First-principles data

BEEF-vdW gives Ca3 In3 Pd1 Sn2 (P-62m) (remark: doubtful: it includes the strain energy of another functional's geometry) a formation energy of -0.54 eV per atom.